Crystal & Space group & Case & Method & Remark & Result \\
\hline
La$_3$IrGa$_3$Ge$_2$ & P$\bar{6}$2m & 193Ir Mössbauer effect & r2SCAN & - & quadrupole splitting (QS) at the Ir site 0.45 mm/s; V$_{zz}$(Ir) 2.91 ×10²¹ V/m²; electric field gradient asymmetry η at the iridium nucleus 0.00 \\
Ba6IrAg2Au & P21/c & - & r2SCAN & - & V$_{zz}$(Ir) 1.65 ×10²¹ V/m²; electric field gradient asymmetry η at the iridium nucleus 0.80; absolute value of eQV_zz/h at the iridium nucleus 32.6 MHz; highest NQR transition frequency for Ir 17.9 MHz \\
InAlTe3 & Cc & - & r²SCAN+rVV10 & - & rms displacement of In along the a axis at 298 K 0.130 Å; square root of the b-axis mean-square displacement of In at 298 K 0.132 Å; rms thermal displacement of In atoms parallel to c at 298 K 0.127 Å; rms displacement of Al along the a axis at 298 K 0.125 Å; square root of the b-axis mean-square displacement of Al at 298 K 0.121 Å; rms thermal displacement of Al atoms parallel to c at 298 K 0.119 Å \\
Rb$_3$Ba$_2$CeO$_6$ & C2/m & - & r2SCAN & - & spin wave stiffness parameter D$_{sw}$ 692 meV Å²; exchange stiffness A 1.1 pJ/m \\
Ba$_4$Sn$_3$O$_{10}$ & I4/mmm & point defect $\mathrm{Cl_{O}}$, site 4e at 0 0 0.21, in the growth that favours it most & r²SCAN with HSE06 band edges & further charges may be stable & formation energy (charge +1, Fermi level at VBM) -1.25 eV; formation energy (charge 0, Fermi level at VBM) 1.86 eV \\
CuAs$_2$O$_6$ & C2/m & - & r2SCAN & - & rms displacement of O along the a axis at 298 K 0.068 Å; square root of the b-axis mean-square displacement of O at 298 K 0.071 Å; rms thermal displacement of O atoms parallel to c at 298 K 0.075 Å \\
Au2UI8 & P-1 & 197Au Mössbauer spectrum & r²SCAN+rVV10 & - & quadrupole splitting (QS) at the Au site 1.83 mm/s; V$_{zz}$(Au) 16.2 ×10²¹ V/m²; electric field gradient asymmetry η at the gold nucleus 0.64 \\
MgAl$_2$Te$_3$Se & P1 & - & r²SCAN+rVV10 & - & rms displacement of Mg along the a axis at 298 K 0.127 Å; square root of the b-axis mean-square displacement of Mg at 298 K 0.123 Å; rms thermal displacement of Mg atoms parallel to c at 298 K 0.136 Å; rms displacement of Al along the a axis at 298 K 0.116 Å; square root of the b-axis mean-square displacement of Al at 298 K 0.117 Å; rms thermal displacement of Al atoms parallel to c at 298 K 0.111 Å \\